IrNi5Zn4 (101) surface (space group No. 123), t_film = 5.2 Å by GGA-PBEsol (remark: doubtful: the cells may differ in a second way, such as a distortion that only some of them made, so their differences needn't come from the stated change) -> surface energy 2.2 J/m²
TiV6Mo5 (space group Cmmm), (010) surface, 19.4 Å film by PET-OMat-S (machine-learned potential) -> surface energy 2.6 J/m²
MoRhPt (110) surface (space group No. 107), t_film = 9.7 Å by HSE06 (remark: doubtful: it includes the strain energy of another functional's geometry) -> surface energy 2.8 J/m²
ordered Cd0.8Zn0.2S (100) surface (space group No. 44), t_film = 6.1 Å by HSE06 -> surface energy 0.4 J/m²
RuRh2Pt (space group I4/mmm), (100) surface, 3.8 Å film by r²SCAN -> surface energy 2.7 J/m²
Pd (space group Fm-3m), (311) surface, 8.2 Å film by vdW-DF-C09 (remark: doubtful: it includes the strain energy of another functional's geometry) -> surface energy 2.3 J/m² [experiment: Pd (fcc, Fm-3m): mean surface energy 2.1 J/m²]
Be2Zn3Se5 (11-20) surface (space group No. 160), t_film = 7.7 Å by r2SCAN+SOC (remark: doubtful: it includes the strain energy of another functional's geometry) -> surface energy 0.4 J/m²
Hf2Fe3Sn (10-10) surface (space group No. 194), t_film = 8.8 Å by MS-B86bl (remark: doubtful: it includes the strain energy of another functional's geometry) -> surface energy 2.4 J/m²
Pt2Au3Ag2 (001) surface (space group No. 12), t_film = 17.0 Å by HSE03 (remark: doubtful: it includes the strain energy of another functional's geometry) -> surface energy 1.0 J/m²
Pd3Ge4 (11-20) surface (space group No. 166), t_film = 9.8 Å by LDA (remark: doubtful: it includes the strain energy of another functional's geometry) -> surface energy 1.2 J/m²
Ti2Cu3Si (10-10) surface (space group No. 194), t_film = 4.2 Å by HSE06 (remark: doubtful: it includes the strain energy of another functional's geometry) -> surface energy 1.9 J/m²
YPdGe2 (110) surface (space group No. 11), t_film = 8.6 Å by r2SCAN+D3(BJ)-ATM -> surface energy 1.1 J/m²